DFT results

bare Rh(111), reaction SiMe3* → SiMe2* + Me* (further dissociation; following SiMe3(NMe2) → SiMe3* + NMe2*; the grafted Si is bonded to one Rh of the surface), 0.99 nm² cell by r²SCAN+rVV10 (remark: r2SCAN+rVV10's magnetism here may be an artefact) -> net Bader charge of the reacting Rh atom at the saddle point -0.07 e, net Bader charge of the reacting Si atom at the saddle point 2.34 e, net Bader charge of the reacting C atom at the saddle point -0.62 e
rutile GeO2 (P42/mnm), Tc on Ge's site, charge -1, spin 1, about D2h symmetry, nucleus: Ge with 6 O at 1.83 to 1.93 Å, 2.9 Å from the atom with the most spin, mean of 2 alike by HSE06 -> C_Q(⁷³Ge) -29.0 MHz, electric field gradient asymmetry parameter 0.31, atomic spin population (Voronoi partitioning) -0.002 electrons, net s-electron spin within the atom's projector augmented-wave sphere -0.002 electrons
aqueous reaction of HF2⁻ and NH4⁺ with Si(NH2)F2-N(SiH3)2 (a model cluster for Si3N4) that breaks the Si–N bond, 3 further explicit waters, etchant at 1 mol/L, its parts already together, associative path by PBE0-D3(BJ)/SMD//B3LYP-D4 (remark: this method missed its lab check; in ωB97M-V/SMD it lies below a neighboring minimum, so is no barrier from that side) -> ΔG_TS1 referenced to the separate reactants (Si–F bond making and H transfer, T = 25 °C) 38.1 kJ/mol, relative Gibbs energy of TS4 (hydrogen transfer, 25 °C, separated reactants taken as zero) -41.7 kJ/mol
antipolar orthorhombic (Pbca) HfO2 with La on 6.25% of the cation sites and Ta on 6.25% of the cation sites, clamped to the polar phase's (001) plane at -2% biaxial strain, in its own lowest orientation, one quasi-random Hf28La2Ta2O64 cell by r²SCAN+rVV10 -> Bader charge of La (average) 2.15 e, Bader charge of Hf (average) 2.73 e, Bader charge of Ta (average) 3.04 e, Bader charge of O (average) -1.35 e
Ru(0001), with a full layer of H in fcc hollows, N atom (in C12H31MoN4, which has no bond to the surface; bonded to H, 2 C and Mo) of reacted Mo(NtBu)2(NMe2)2 (turned into C12H31MoN4 (with H from the slab, with no bond to the surface)), coverage 0.63 per nm² by r²SCAN on r²SCAN+rVV10 geometries (remark: other products may be lower; a charge-transfer final state, so the main line may lie higher) -> q_Bader(N) with the core hole (hole charge included) -1.24 e, adsorbate Bader electron gain in the core-hole state (overstates charge transfer) 0.55
an extra Re atom in amorphous TaC, relaxed from the largest voids, mean over sites by RPBE on r²SCAN geometries (remark: not checked against measurements; a learned potential made the glass; the glass settled further at some sites; an estimate, as the glass settled further at some sites) -> insertion energy relative to bulk Re 0.18 eV
arsenic vacancy (V_As) close to the interface of indium-terminated InAs(001) with Al2O3, 2.0 Å into the InAs from interface 1, the upper cation-terminated (001) face of InAs against Al2O3, at a site bonded to 4 In by HISS (remark: one site in one model; one charge is only metastable; includes a wider rearrangement of the stack; the defect moves or rebonds away from this site; the same calculation in HSE06 missed its lab check) -> thermodynamic charge transition level ε(-1/-2) referenced to the InAs valence band maximum 1.93 eV
Si3H8 adsorbed on Ni/Si-terminated NiSi(111) precovered with 1.9 Me-amd per nm², 1.54 nm² cell, Me-amd: N,N'-dimethylacetamidinate by r²SCAN+rVV10//rev-vdW-DF2 (remark: the search may have missed a lower arrangement of the layer; a rough estimate, and no saddle) -> energy barrier for the molecule to penetrate the adlayer, relative to the gas phase 0.37 eV